Within HISS, the (10-10) face of hexagonal perovskite cesium trichlorovanadate(II) (12.4 Å thick film) (remark: not the ground state) is found to have an electron affinity χ of 0.66 eV.
Within HSEsol, a (100)-oriented Ba3SiCl2 surface (No. 71) (9.4 Å thick film) is found to have a calculated lowest direct bandgap of 0.310 eV.
Within LDA, a two-dimensional crystal of Sn3TiS8 (No. 10) (number of layers: 2) is found to have a conduction-band effective mass of 0.42 m_e.
Co2Hf3Ge4 (C2/m) was studied in GGA-PBEsol, where its E_f equals -0.61 eV per atom.
NiSe (nickel monoselenide) (No. 164) was studied in PBEsol+DMFT, where its maximum PM-phase persistent d-shell moment equals 0.110 μB and its max. instantaneous d moment equals 1.075 μB.
Within MACE-MPA-0+D3(BJ) (machine-learned potential), the point defect Pb(Sn) in Sn2TiBa3O9 (No. 164) (on 1 of 4 sublattice sites) is found to have an energy of substitution of 2.74 eV.
Y4SiPTeSe (P2/m) was studied in r²SCAN, where its bulk modulus K equals 74 GPa.
A (100)-oriented film of PtSiS (~9 Å thick, outermost S replaced by Te) was studied in r²SCAN, where its calculated lowest direct bandgap equals 0.493 eV.
The (100) face of SnAs (tin monoarsenide) (No. 107) (9.9 Å thick film) was studied in HSE (remark: doubtful: it includes the strain energy of another functional's geometry), where its surface formation energy equals 0.57 J/m^2.
F substituting for N (next to 6 Zr) in HfZr3N4 (P4/mmm) (1 in 16) was studied in r²SCAN, where its a-axis lattice constant equals 3.241 Å, its unit-cell edge length c equals 9.187 Å, its average nearest-neighbor distance at the 6-coordinate dopant site equals 2.445 Å and its change in average atomic volume equals 1.016 %.
In2LiSr3 (No. 10) was studied in MACE-MPA-0 (machine-learned potential), where its atomic volume equals 34.7 Å³ per atom.
A two-dimensional crystal of Na2PdCl6 (disodium hexachloropalladate) (No. 148) (1L nanosheet) was studied in HSE06+D3, where its cleaving energy equals 0.18 J/m^2.
BaSn2Te3 (Pmc21) was studied in HSE, where its E_f equals -0.81 eV per atom.
Within r²SCAN, a neutral Ta-on-Si antisite (site 7 of 7) in TaSi7C8 (Cm) (32-atom cell, from the pure elements) is found to have an E_f of 2.78 eV.
FeCdCs4F8 (No. 65) was studied in LDA (remark: doubtful: it includes the strain energy of another functional's geometry), where its E_f equals -2.61 eV per atom.
Within HSE, the (001) surface of β-CsBiS2 (P21/c) (7.2 Å film) is found to have a calculated lowest direct bandgap of 2.702 eV. Experiment gives bulk CsBiS2 (β, CsSbS2 type, P21/c) a band gap of 1.43 eV.
Within HSE12s, TaTiHf2S2Te5Se (No. 6) (remark: doubtful: it includes the strain energy of another functional's geometry) is found to have an enthalpy of mixing ΔH_mix from the Pm end members Hf3TaS2Te5Se and Ti3TaS2Te5Se of -2.312 meV atom⁻¹.
CoHfSi (No. 62) was studied in GGA-PBEsol, where its atomic volume equals 14.0 Å³ per atom.
The point defect V(Tl)^0 in TlNaRb2F6 (No. 225) (40-atom cell, chemical potentials of the pure elements) was studied in WC (remark: doubtful: it includes the strain energy of another functional's geometry), where its E_f equals 10.45 eV.
PdCsC2N2Br (No. 139) was studied in GGA-PBEsol, where its calculated E_gap equals 1.18 eV.
The point defect In(Pd) (next to 3 Al and 8 Mg) in AlGaPd2Mg4 (No. 187) (on 1 of 8 sublattice sites) was studied in GGA-PBEsol (remark: doubtful), where its energy of substitution equals 2.14 eV.
InSiTe3 (P-31m) was studied in TPSSh, where its calculated widest gap in the density of states around EF equals 0.925 eV and its calculated energy gap between occupied and unoccupied states equals 0.925 eV.
Within r²SCAN, a (11-20)-oriented Ga2Zn2Ca2Ba surface (No. 166) (9.1 Å thick film) is found to have a calculated E_gap of 0.00 eV.
Within GGA-PBEsol, the point defect Sc(Bi)^0 in Sc5Si2Bi (No. 69) (32-atom cell, chemical potentials of the pure elements) is found to have an E_f of 3.18 eV.